ordered Hg<sub>0.25</sub>Zn<sub>0.25</sub>Cd<sub>0.5</sub>S (space group Amm2, orthorhombic) by GGA-PBEsol (remark: doubtful) => static dielectric constant 12.5
ordered CdSiP<sub>1.5</sub>As<sub>0.5</sub> (space group C2, monoclinic) by GGA-PBEsol (remark: doubtful) => static dielectric constant 14.0
KLiNb2O6 (space group R3) by GGA-PBEsol => static dielectric constant 15.3
Ga<sub>2</sub>AlPAs<sub>2</sub> (space group Imm2, orthorhombic) by GGA-PBEsol (remark: doubtful) => static dielectric constant 13.3